- Ru6PdNiSi4 (Pm): DFT-LDA (remark: doubtful: it includes the strain energy of another functional's geometry) energy of formation -0.4 eV/atom
- Ti3AlSi (Pm-3m): GGA-PBE (remark: without LO-TO splitting) top optical phonon 602 cm-1